Simulation summary

| crystal | space group | system | functional | shortest wavelength at which a waveguide's dispersion is anomalous [nm] |
|---|---|---|---|---|
| B22P3S4 | R-3m | - | MPB, on r2SCAN with the gap of HSE06 | 504 |
| pyrochlore Y2Zr2O7 | - | - | MPB, on r2SCAN with the gap of HSE06 | 567 |
| wurtzite MgTe | - | - | MPB, on r2SCAN+rVV10 with the gap of HSE06 | 793 |
| LiMg2Be8AlN8 | C2/m | gap: G0W0 | MPB, on r2SCAN with the gap of G₀W₀@r2SCAN | 473 |
| Ca3Be3Te2O12 | Ia-3d | - | MPB, on r2SCAN with the gap of HSE06 | 576 |
| Y3AlS6 (yttrium aluminum sulfide) | Cmc21 | - | MPB, on r2SCAN with the gap of HSE06 | 685 |
| Lu2ZrS5 (lutetium zirconium sulfide) | C2/m | - | MPB, on r2SCAN+rVV10 with the gap of HSE06 | 820 |
| Ca3Hf2Ge2Mo3O20 | C2/c | - | MPB, on r2SCAN with the gap of HSE06 | 589 |
| Be2Si3CN4 | C2 | - | MPB, on r2SCAN with the gap of HSE06 | 492 |
| Al2TeO6 | P42/mnm | - | MPB, on r2SCAN with the gap of HSE06 | 542 |
| TaBO4 | I41/a | - | MPB, on r2SCAN with the gap of HSE06 | 551 |
| SnGe2O6 | P42/mnm | gap: G0W0 | MPB, on r2SCAN with the gap of G₀W₀@r2SCAN | 518 |
| AgAlP2S6 | P-31c | - | MPB, on r2SCAN with the gap of HSE06 | 653 |
| MgAl2Se4 (magnesium aluminum selenide) | R-3m | - | MPB, on r2SCAN with the gap of HSE06 | 690 |
| BiMg2SbO6 | R3 | gap: HSE06 | MPB, on r2SCAN with the gap of HSE06 | 660 |
| Be7C2N2 | P-4m2 | - | MPB, on r2SCAN with the gap of HSE06 | 524 |
| MgBe7Te8 (magnesium beryllium telluride) | C2 | gap: G0W0 | MPB, on r2SCAN+rVV10 with the gap of G₀W₀@r2SCAN | 606 |
| LiSr2La3Al2Ta2O15 | R-3c | - | MPB, on r2SCAN with the gap of HSE06 | 558 |
| MgBe2N2 | P-3m1 | gap: G0W0 | MPB, on r2SCAN with the gap of G₀W₀@r2SCAN | 480 |
| Al5AsP4 | Cmc21 | - | MPB, on r2SCAN+rVV10 with the gap of HSE06 | 633 |
| BaS2 (barium sulfide) | P63/mmc | - | MPB, on r2SCAN with the gap of HSE06 | 873 |
| BiB3O6 | Pna21 | - | MPB, on r2SCAN with the gap of HSE06 | 601 |
| CuGaSi2N4 | Pc | - | MPB, on r2SCAN+rVV10 with the gap of HSE06 | 563 |
| wurtzite BeSe | P63mc | - | MPB, on r2SCAN+rVV10 with the gap of HSE06 | 572 |
| LiYTi2O6 | Pmc21 | gap: G0W0 | MPB, on r2SCAN with the gap of G₀W₀@r2SCAN | 600 |
| B2CN2 | Pmn21 | - | MPB, on r2SCAN with the gap of HSE06 | 382 |
| Li8TaNb7O24 (lithium tantalum niobium oxide) | R3 | - | MPB, on r2SCAN with the gap of HSE06 | 622 |
| Be2Ga2SnO7 (beryllium gallium tin oxide) | Cmc21 | - | MPB, on r2SCAN with the gap of HSE06 | 654 |
| Li2CuBN2 | P42/mnm | - | MPB, on r2SCAN+rVV10 with the gap of HSE06 | 716 |
| hexagonal CdSe | - | - | MPB, on r2SCAN+rVV10 with the gap of HSE06 | 1104 |
| Hf7Sn3O20 | P2/c | - | MPB, on r2SCAN with the gap of HSE06 | 533 |
| Ga2O3 (gallium oxide) | Ia-3 | - | MPB, on r2SCAN with the gap of HSE06 | 574 |